First-principles data

With HSE06, we obtain for Sr2CaAu (Amm2) an average DOS within approximately ±0.2 eV of the Fermi level of 0.595 states/eV per atom and a mean carrier speed at the Fermi energy of 4.079 10⁵ m/s.
With WC, we obtain for Si3GeSn2 (P3m1) an average DOS within approximately ±0.2 eV of the Fermi level of 0.027 states/eV per atom.